{"formula": "Eu2Rh5B4", "sg": "Fmmm", "case": "(010)-oriented surface, outermost layer a half layer of Eu2Rh, subsurface 2 B", "xc": "r²SCAN", "moment within spheres of topmost atoms (Eu) [μB]": 6.88}
{"formula": "VRhAs", "sg": "Pnma", "case": "(210)-oriented surface, outermost layer As, subsurface V", "xc": "r²SCAN", "moment within spheres of topmost atoms (V) [μB]": 2.09}
{"formula": "Fe3B4", "sg": "Immm", "case": "(011)-oriented surface, outermost layer a half layer of Fe, subsurface B", "xc": "r²SCAN", "moment within spheres of topmost atoms (Fe) [μB]": 2.27}
{"formula": "Fe3Rh4Zn", "sg": "R-3m", "case": "(10-11)-oriented surface, outermost layer a half layer of Zn, subsurface Rh", "xc": "r²SCAN", "moment within spheres of topmost atoms (Rh) [μB]": 1.04, "moment within spheres of topmost atoms (Fe) [μB]": 3.45}